Q: What does r2SCAN+rVV10 give for H-covered Ir(100) at a coverage of 3.4 H atoms/nm², starting from the clean surface (1.18 nm² surface cell)?
A: The back bonds broken per computational cell is 0.0.

Q: What does r2SCAN+rVV10 give for initially bare amorphous InGaZnO4, after replacing 3.4 O per nm² by 2 Cl each (1.16 nm² cell) (remark: a rebuilt layer, which a real surface needn't reach; one patch of a glass that a learned potential made)?
A: The back bonds broken per computational cell is 2.

Q: What does r2SCAN+rVV10 give for initially bare diamond(100), with symmetric dimers (2×1), after adsorbing 4.0 H per nm² (1.01 nm² cell) (remark: r2SCAN+rVV10's magnetism here may be an artefact)?
A: The back bonds broken per computational cell is 0.0.

Q: What does r2SCAN+rVV10 give for F-covered Al(100) at a coverage of 12.6 F atoms/nm², starting from the clean surface (1.27 nm² surface cell) (remark: a rebuilt layer, which a real surface needn't reach)?
A: The back bonds broken per computational cell is 32.

Task: estimate the r2SCAN+rVV10 result for a rearranged form of bare monoclinic HfO2(001), after adsorbing 0.9 HBr per nm² (1.05 nm² cell).
Answer: back bonds broken per computational cell 0.0

Q: What does r2SCAN+rVV10 give for Si(100) slab with HBr uptake of 6.8 molecules per square nanometre, built from the bare p(2×2) surface with buckled dimers (1.18 nm² surface cell) (remark: a rebuilt layer, which a real surface needn't reach)?
A: The back bonds broken per computational cell is 4.

Task: estimate the r2SCAN+rVV10 result for AlN(10-10), with one NH2 on each top Al and one H on each top N, after replacing 1.1 NH2 per nm² by F (0.93 nm² surface cell).
Answer: back bonds broken per computational cell 0.0